{"compound": "Na2BaSnS4", "space_group": "I-42m", "method": "a learned potential, harmonic, on a structure that the potential relaxed and DFT didn't", "lowest cell-doubling zone-boundary phonon frequency (MLIP, imaginary modes shown as negative) [cm^-1]": -29, "MLIP minimum phonon frequency ω_min (negative if imaginary, otherwise 0) [cm^-1]": -29}